Calculated properties

When Ge impurity in hexagonal niobium disilicide (NbSi$_{2}$) (P6$_{2}$22) (rich limits from the elemental reference phases or the onset of spontaneous vacancy formation, neglecting secondary compound phases) is calculated with r²SCAN (remark: this method missed its lab check), the equilibrium activation energy of diffusion by Si vacancies, from its most stable site (Nb-rich) is 2.28 eV and the equilibrium activation energy of diffusion by Si vacancies, from its most stable site (Si-rich) is 3.08 eV.
We ran HISS + transition-state theory with r2SCAN prefactors on H interstitial in amorphous Sn-Zn-O (Sn:Zn = 1:1) (site-averaged value) (remark: a learned potential made the glass; not checked against measurements; in r2SCAN it would probably ionise first at some sites) and found that its log10 of the lowest-barrier hop's rate per second (charge -1, H moves among the metals, at 100 °C) is -1.2, its log10 of the lowest-barrier hop's rate per second (charge -1, H moves among the metals, at 250 °C) is 2.9 and its log10 of the lowest-barrier hop's rate per second (charge -1, H moves among the metals, at 400 °C) is 5.2.
We ran optB88-vdW on rev-vdW-DF2 geometries on an ordered monolayer of the thiol C6HF5S (R-SH → RS* + H*, R = pentafluorophenyl, H* on a surface anion) on bare monoclinic WO3(001) (1.84 molecules per nm², 1 per cell) (remark: not checked against measurements; protons moved, so the layer isn't quite the equation's product) and found that its reaction energy per molecule (from the uncoated surface and the gas, negative if favourable) is -1.14 eV.
We ran harmonic transition-state theory on RPBE//rev-vdW-DF2 on the reaction Ru(cymene)(chd)* → Ru(cyclo[CH2CHCHCHCHCH])(cymene)* + H* on Ru(0001) precovered with 5.0 O per nm² (1.59 nm² cell, chd: 1,3-cyclohexadiene, cymene: p-cymene) (remark: any barrier to entering the layer is left out; may be too fast, as any rise to the separated fragments isn't counted) and found that its log10 of the reaction probability per collision from the gas (300 °C, if the layer doesn't block it) is -19.1.
We ran HSE06 on r2SCAN geometries on an O atom (bonded to 3 In; 3.33 Å from the defect) at an O vacancy holding two H (charge +2; as one H on metal and a hydroxyl; the missing O was bonded to 2 In and 1 Ga; nearest metals Ga at 1.8 Å, In at 2.3 Å, In at 2.9 Å, In at 3.7 Å and Ga at 3.7 Å) in amorphous In-Ga-O with In:Ga = 1:1 (remark: such values missed their lab check; a learned potential made the glass) and found that its quadrupole coupling C_Q of ¹⁷O is 6.03 MHz.
We ran harmonic transition-state theory on RPBE//rev-vdW-DF2 on the reaction SiH3N(CH3)2* → N(CH3)2* + SiH3* on Si-terminated tetragonal MoSi2(112) precovered with 4.0 N(CH3)2 per nm² (1.24 nm² cell) (remark: the surface itself rearranges; DFT didn't follow the whole path; may be too fast, as any rise to the separated fragments isn't counted) and found that its log10 of the reaction probability per collision from the gas (300 °C, if the layer doesn't block it) is -38.0.
We ran HSE06 on Si on O's site in MgAl2O4 spinel (Fd-3m) (remark: this charge state isn't settled) and found that its distance from the Si atom to its nearest neighbour, Mg (charge 0) is 2.34 Å, its displacement of the Si atom from the lattice site (charge 0) is 0.60 Å, its distance from the Si atom to its nearest neighbour, Al (charge -1) is 2.30 Å, its displacement of the Si atom from the lattice site (charge -1) is 0.52 Å, its distance from the Si atom to its nearest neighbour, Al (charge -2) is 2.25 Å and its displacement of the Si atom from the lattice site (charge -2) is 0.47 Å.
When the gas-phase dissociative electron attachment e⁻ + Sn(OH)(iPr-amd) → Sn(OH) + iPr-amd⁻ (iPr-amd: N,N'-diisopropylacetamidinato) is calculated with ωB97M-V//ωB97X-D3(BJ) (remark: not checked against measurements), the thermochemical threshold energy at 0 K is 1.68 eV.
We ran DD-r2SCAN on a Ga–In defect pair ($\mathrm{Ga_{Si}}$–$\mathrm{In_{Si}}$) in elemental silicon (Si) (total magnetic moment 0 μB for q = 0 and 1 μB for q = -1) (remark: such barriers missed their lab check, and real ones can be far lower) and found that its Marcus capture barrier (electron capture at charge 0) is 0.17 eV and its Marcus capture barrier (hole capture at charge -1) is 0.19 eV.
When the formation of Al(OH)$_{2}$(NH$_{2}$)(H$_{2}$O) and AlF(OH)$_{2}$(H$_{2}$O) from H$_{2}$O and Al(OH)$_{2}$(NHAlF(OH)(H$_{2}$O))(H$_{2}$O) in aqueous solution (in pure water, 1 M undissociated molecules, continuum solvation only) is calculated with ωB97M-V/SMD//B3LYP-D4 (remark: checked against only a few measurements), the Gibbs energy of reaction at 25 °C is -32.5 kJ/mol and the electronic energy of reaction is -9.2 kJ/mol.
When O-precovered Ir(211) (9.1 O per nm²) with adsorbed CO$_{2}$ (lateral cell area: 1.09 nm²) is calculated with optB88-vdW//rev-vdW-DF2 (remark: the same calculation in rev-vdW-DF2 missed its lab check on clean surfaces; the layer has a lower arrangement that the search missed; the search may have missed a lower arrangement of the layer; it binds differently on the clean surface), the change in adsorption energy from the clean surface (positive if weaker) is 0.31 eV.
We ran PBEsol on r2SCAN geometries on interstitial Mo in amorphous W$_{2}$N (relaxed from the largest voids, site-averaged) (remark: not checked against measurements; a learned potential made the glass; an estimate, as the glass settled further at some sites) and found that its solution energy (against bulk Mo) is 0.46 eV.
When the band of the bend of NH bonded to three Ga (the lower in wavenumber of 2 such; one mode per cell) at the reacting site before the step N-H* + HfCl4 → N-HfCl3* + HCl on NH$_{2}$/H-terminated GaN(10$\bar{1}$0) (one NH$_{2}$ on each surface Ga, one H on each surface N) (A$_{cell}$ = 1.0 nm²) is calculated with rev-vdW-DF2 (remark: not checked against measurements), the infrared intensity (per cell, field normal to the surface) is 0.1 km/mol.
We ran r2SCAN+rVV10 on a gain peak (mostly the antisymmetric C-H stretch of CH3 bonded to N; the higher in wavenumber of 2 such) in the infrared difference spectrum (after less before, reacting groups only, field normal to the surface, 20 cm-1 line width) of the step O-H* + Hf(NMe2)4 → O-Hf(NMe2)3* + HNMe2 on Ge(100)-(2×1), with one OH and one H on each dimer, and every OH on the same side of the row (1.3 nm² cell) (remark: not checked against measurements; the product may have lower forms) and found that its infrared intensity gained (per cell, as that of one line of the same height) is 27 km/mol.
We ran HISS on a regular Si atom (as a self-trapping site) near the interface of amorphous SiO2 on amorphous InGaZnO4 (model 2) (6.1 Å into the amorphous SiO2 from interface 2, at a site bonded to 4 O, Fermi level at the VBM of amorphous InGaZnO4) (remark: one site in one model; not checked against measurements) and found that its formation energy from the neutral site as built (charge 0) is 0.00 eV.
When an O atom (neighbours Ga at 1.86 Å (which has 4 O), Ga at 1.87 Å (4 O), Zn at 2.32 Å (5 O), In at 2.42 Å (4 O); 3.23 Å from the defect) at an O vacancy (charge 0; the missing O was bonded to 1 In and 1 Ga; nearest metals Ga at 1.6 Å, In at 1.7 Å, Ga at 2.8 Å, Zn at 3.0 Å and Ga at 3.7 Å) in amorphous mixed oxide of indium, gallium and zinc in the atomic proportions 1:4:1 (spectrum broadened by 1 eV, photon energies calibrated using the experimental ZnO peak) is calculated with r2SCAN with a full core hole (remark: such values missed their lab check; a learned potential made the glass), the onset of the O K-edge absorption (where the cross-section reaches 0.25 Mb) is 532.37 eV, the centroid of the O K-edge absorption (over 528 to 548 eV) is 538.32 eV, the peak energy of the O K-edge absorption (1st of 2 peaks) is 534.8 eV and the peak energy of the O K-edge absorption (2nd of 2 peaks) is 536.6 eV.
When a F-for-O substitution in sapphire (aluminum(III) oxide) (defect charge of +1) is calculated with r2SCAN + T-matrix (remark: not checked against measurements; the defect's scattering is probably a little low; a charged defect's resonance can depend on the cell's size), the lowest resonant phonon-scattering frequency (sharp or broad, from the scattering phase shifts) is 8.2 THz.
When an H atom (neighbours Ga at 1.57 Å (which has 4 O); nearest O at 2.50 and 2.64 Å) at interstitial H (charge -1; as H on metal; nearest metals Ga at 1.6 Å, Ga at 2.5 Å, Ga at 3.0 Å, Ga at 3.2 Å and Ga at 3.3 Å) in am-Ga$_{2}$O$_{3}$ is calculated with LAK on r2SCAN geometries (remark: such values missed their lab check, which had only other elements; a learned potential made the glass; usually not the lowest form at this charge; includes a lasting rearrangement of the glass), the quadrupole coupling C_Q of ²H is 0.076 MHz and the field-gradient asymmetry η is 0.02.
We ran HSE06-D3(BJ)//r2SCAN+rVV10 on the etch step *Zr + *OH + HF(g) + HF(g) → *Zr-F + HF(g) + H2O(g) (HF turning OH into H2O, with a second HF as the proton's relay) on hydroxylated m-ZrO$_{2}$($\bar{1}$11) (2.3 terminal OH, 2.3 bridging OH, 2.3 H$_{2}$O per nm²) (1.33 nm² slab model) (remark: the saddle covers only a later part of the step) and found that its calculated gap of the thin slab with its surface states (at the transition state) is 5.55 eV.
We ran PW6B95-D3(BJ)//ωB97X-D3(BJ) on the exit-channel complex of the gas-phase MoH$_{3}$Cl$_{2}$ + AlH$_{3}$ → MoH$_{4}$Cl + AlH$_{2}$Cl ligand exchange (2S+1 = 2) (remark: not checked against measurements) and found that its enthalpy at 298 K relative to the separated reactants is -191.4 kJ/mol.
We ran optB88-vdW//rev-vdW-DF2 on Hf(HN(CH3)2)(N(CH3)2)Cp(NH) adsorbed on Hf/N-terminated HfN(100) (remark: the same calculation in rev-vdW-DF2 missed its lab check; some starts fell apart, so it may be short-lived) and found that its formation energy (against Hf(s), CH4(g), NH3(g) and H2(g)) is 4.18 eV.
We ran r2SCAN-D4//ωB97X-D3(BJ) on gas-phase protolytic ligand exchange between Co(CH$_{2}$CHCH$_{2}$)(CO)$_{3}$ and CH$_{3}$CH(CH$_{3}$)OH forming Co(CH$_{3}$CH(CH$_{3}$)O)(CO)$_{3}$ and CH$_{3}$CHCH$_{2}$ (remark: the same calculation in ωB97M-V missed its lab check on transition metals' reaction enthalpies) and found that its reaction enthalpy at 298 K is 68.8 kJ/mol.
When In on Zn's site next to Li on Zn's site in zinc-blende ZnSe (F-43m) (charge 0) is calculated with r²SCAN, the Bader charge of Zn (mean over 2 atoms 5.2 Å from the defect's centre) is 0.80 e, the Bader charge of Zn (mean over 2 atoms 5.3 Å from the defect's centre) is 0.80 e, the Bader charge of Zn (one atom 5.9 Å from the defect's centre) is 0.80 e and the Bader charge of Zn (one atom 6.1 Å from the defect's centre) is 0.80 e.
We ran PBE0-D3(BJ) on r2SCAN+rVV10 geometries on the reaction Si-O + HCl → Si-Cl + H-O of one molecule with one Si-O bond in amorphous SiOₓ with x = 1.75 (modelled as Si40O70) (at one 1.65 Å bond picked for a low transition state, with the attacked Si bonded to 3 O and 1 Si, and the leaving O to 2 Si at an angle of 135° to the bond) (remark: the same calculation in r2SCAN+rVV10 missed its lab check on reaction energies; the glass is a bond-switching model) and found that its reaction energy (from the free gas and the empty glass, negative if favourable) is -0.25 eV.